First-principles data

Ho2Tl3 (space group P4/m), (210) facet
functional: r2SCAN meta-GGA
work function: 3.64 eV

HgCd2Se2S (space group Cmc21)
functional: HSEsol
theoretical E_g (direct): 1.11 eV
calculated density: 6.33 g/cm3
E_hull (compound itself excluded from the hull): 19 meV per atom

K2ZnBr3Cl (space group P21/m)
functional: HSE06 hybrid DFT
theoretical E_g (direct): 5.08 eV

Ti4NbTe8 (space group C2/m)
functional: r2SCAN meta-GGA
modulus of rigidity: 29 GPa
modulus of elasticity in tension: 72 GPa